Calculated properties

We ran r²SCAN+rVV10 on AlSbI$_{6}$ [#11] and found that its heat of formation is -0.5 eV per atom.

We ran HSEsol on CaAg$_{4}$Zn$_{7}$In$_{4}$Te$_{16}$ [#82] (no spin) and found that its heat of formation is -0.5 eV per atom.